Calculated properties

formula & space group & theory & volume [A^3/atom] \\
\hline
Zr-Ru-Li-Zn compound Zr3RuLiZn & I4/mmm, #139 & HSE & 18 \\